| compound | system | method | remark | E_c (intrinsic, max. path slope, forward) [MV/cm] | intrinsic E_c from the steepest slope of the path (backward) [MV/cm] |
|---|---|---|---|---|---|
| HfO2:Ca (Pca2₁, 6.25% cation-site substitution, 3.12% of O sites vacant for charge balance) | (111) film at +2% biaxial strain, one quasi-random Hf30Ca2O62 cell, uniform polarization reversal with the polar and spacer layers swapping roles | r2SCAN+rVV10 | this method missed its lab check; real films switch at far lower fields | 7.9 | 5.5 |
| wurtzite-type AlN with strontium substituted on 12.5% and hafnium on 12.5% of the cation sites | stress-free, one quasi-random Al36Sr6Hf6N48 cell, uniform polarization reversal through the layered hexagonal structure | r2SCAN+rVV10 | this method missed its lab check; real films switch at far lower fields | 29.4 | 26.6 |
| wurtzite AlN with Ca on 16.7% of the cation sites and Zr on 16.7% of the cation sites | (0001) film at +3% biaxial strain, one quasi-random Al32Ca8Zr8N48 cell, uniform polarization reversal through the layered hexagonal structure | r2SCAN+rVV10 | this method missed its lab check; real films switch at far lower fields | 17.1 | 17.0 |
| wurtzite BeO with Mg on 16.7% of the cation sites | stress-free, one quasi-random Be40Mg8O48 cell, uniform polarization reversal through the layered hexagonal structure | PBEsol | the same calculation in r2SCAN+rVV10 missed its lab check; real films switch at far lower fields | 40.1 | 39.5 |
| wurtzite Al0.75Sc0.25N:Hf with 6.25% cation-site substitution and 2.08% of cation sites vacant for charge compensation | (0001) film at -2% biaxial strain, one quasi-random Al32Sc12Hf3N48 cell, uniform polarization reversal through the layered hexagonal structure | r²SCAN | the same calculation in r2SCAN+rVV10 missed its lab check; real films switch at far lower fields | 28.3 | 28.0 |
| polar orthorhombic (Pca21) ZrO2 with N on 1.56% of the anion sites and Cl on 1.56% of the anion sites | stress-free, Zr32O62NCl cell, uniform polarization reversal through the tetragonal structure | r²SCAN | the same calculation in r2SCAN+rVV10 missed its lab check; real films switch at far lower fields | 10.0 | 9.3 |
| noncentrosymmetric orthorhombic Pca2₁ polymorph of ZrO2 | (101) film at 0% biaxial strain, uniform polarization reversal with oxygen crossing the cation planes, through Pbcm | PBEsol | the same calculation in r2SCAN+rVV10 missed its lab check; real films switch at far lower fields | 14.8 | 14.8 |
| polar orthorhombic (Pca21) HfO2 with Ti on 12.5% of the cation sites | (001) film at +2% biaxial strain, one quasi-random Hf28Ti4O64 cell, uniform polarization reversal with the polar and spacer layers swapping roles | r2SCAN+rVV10 | this method missed its lab check; the path passes a structure below both polar states; real films switch at far lower fields | 29.2 | 28.0 |
| Hf0.5Zr0.5O2:Be (Pca2₁, 3.12% cation-site substitution, 1.56% of O sites vacant for charge balance) | (111) film at +2% biaxial strain, one quasi-random Zr16Hf15BeO63 cell, uniform polarization reversal with the polar and spacer layers swapping roles | PBEsol | the same calculation in r2SCAN+rVV10 missed its lab check; another path to the same state is lower; real films switch at far lower fields | 31.2 | 13.1 |
| polar orthorhombic (Pca21) HfO2 with Tb on 12.5% of the cation sites and compensating vacancies on 3.12% of the O sites | stress-free, one quasi-random Hf28Tb4O62 cell, uniform polarization reversal with the polar and spacer layers swapping roles | r²SCAN | the same calculation in r2SCAN+rVV10 missed its lab check; real films switch at far lower fields | 10.1 | 3.0 |
| polar orthorhombic (Pca21) Hf0.5Zr0.5O2 with La on 6.25% of the cation sites and Ta on 6.25% of the cation sites | (001) film at 0% biaxial strain, one quasi-random Hf14Zr14La2Ta2O64 cell, uniform polarization reversal through the tetragonal structure | r2SCAN+rVV10 | this method missed its lab check; probably an upper bound; real films switch at far lower fields | 10.7 | 10.7 |
| polar orthorhombic (Pca21) Hf0.5Zr0.5O2 with Sn on 6.25% of the cation sites | (111) film at -2% biaxial strain, one quasi-random Hf15Zr15Sn2O64 cell, uniform polarization reversal through the tetragonal structure | r²SCAN | the same calculation in r2SCAN+rVV10 missed its lab check; real films switch at far lower fields | 10.2 | 9.8 |
| wurtzite-type AlN with zinc substituted on 16.7% and zirconium on 16.7% of the cation sites | (0001) film at +2% biaxial strain, one quasi-random Al32Zn8Zr8N48 cell, uniform polarization reversal through the layered hexagonal structure | r²SCAN | the same calculation in r2SCAN+rVV10 missed its lab check; real films switch at far lower fields | 20.4 | 20.0 |
| wurtzite-type GaN with calcium substituted on 16.7% and zirconium on 16.7% of the cation sites | (0001) film at -2% biaxial strain, one quasi-random Ga32Ca8Zr8N48 cell, uniform polarization reversal through the layered hexagonal structure | r²SCAN | the same calculation in r2SCAN+rVV10 missed its lab check; real films switch at far lower fields | 31.4 | 36.0 |
| layer-ordered wurtzite AlN with all dopants in every second basal plane (Mg on 12.5% and Hf on 12.5% of all cation sites) | stress-free, Al36Mg6Hf6N48 cell, uniform polarization reversal through the layered hexagonal structure | PBEsol | the same calculation in r2SCAN+rVV10 missed its lab check; real films switch at far lower fields | 18.7 | 18.6 |
| HfO2:Sc (Pca2₁, 6.25% cation-site substitution, 1.56% of O sites vacant for charge balance) | (001) film at +2% biaxial strain, one quasi-random Hf30Sc2O63 cell, uniform polarization reversal with the polar and spacer layers swapping roles | LDA | the same calculation in r2SCAN+rVV10 missed its lab check; real films switch at far lower fields | 43.5 | 34.9 |
| wurtzite ZnO with 25% Be on the cation sublattice | (0001) film at 0% biaxial strain, one quasi-random Zn36Be12O48 cell, uniform polarization reversal through the layered hexagonal structure | r2SCAN+rVV10 | this method missed its lab check; real films switch at far lower fields | 30.3 | 31.9 |
| charge-compensated Y/Gd co-doped polar orthorhombic ZrO2 (Pca2_1) with Y on 3.12% and Gd on 3.12% of cation sites and vacancies on 1.56% of O sites | stress-free, one quasi-random Zr30YGdO63 cell, uniform polarization reversal with the polar and spacer layers swapping roles | LDA | the same calculation in r2SCAN+rVV10 missed its lab check; real films switch at far lower fields | 8.4 | 6.8 |
| wurtzite BeO with 8.33% Zn on the cation sublattice | stress-free, one quasi-random Be44Zn4O48 cell, uniform polarization reversal through the layered hexagonal structure | r2SCAN+rVV10 | this method missed its lab check; real films switch at far lower fields | 48.1 | 48.1 |
| polar orthorhombic (Pca21) HfO2 with Sr on 6.25% of the cation sites and compensating vacancies on 3.12% of the O sites | (001) film at +2% biaxial strain, one quasi-random Hf30Sr2O62 cell, uniform polarization reversal with oxygen crossing the cation planes, through Pbcm | r2SCAN+rVV10 | this method missed its lab check; real films switch at far lower fields | 17.3 | 17.4 |
| polar orthorhombic (Pca21) ZrO2 with Sc on 3.12% of the cation sites and V on 3.12% of the cation sites | stress-free, one quasi-random Zr30ScVO64 cell, uniform polarization reversal with oxygen crossing the cation planes, through Pbcm | r²SCAN | the same calculation in r2SCAN+rVV10 missed its lab check; real films switch at far lower fields | 12.8 | 12.9 |
| HfO2:La (Pca2₁, 6.25% cation-site substitution, 1.56% of O sites vacant for charge balance) | (111) film at -2% biaxial strain, one quasi-random Hf30La2O63 cell, uniform polarization reversal through the tetragonal structure | r2SCAN+rVV10 | this method missed its lab check; real films switch at far lower fields | 9.4 | 6.7 |
| ZrO2:La (Pca2₁, 6.25% cation-site substitution, 1.56% of O sites vacant for charge balance) | (111) film at 0% biaxial strain, one quasi-random Zr30La2O63 cell, uniform polarization reversal with oxygen crossing the cation planes, through Pbcm | LDA | the same calculation in r2SCAN+rVV10 missed its lab check; real films switch at far lower fields | 16.0 | 14.8 |
| polar orthorhombic (Pca21) ZrO2 with Zn on 6.25% of the cation sites and Mo on 6.25% of the cation sites | stress-free, one quasi-random Zr28Zn2Mo2O64 cell, uniform polarization reversal with oxygen crossing the cation planes, through Pbcm | r2SCAN+rVV10 | this method missed its lab check; real films switch at far lower fields | 12.0 | 11.0 |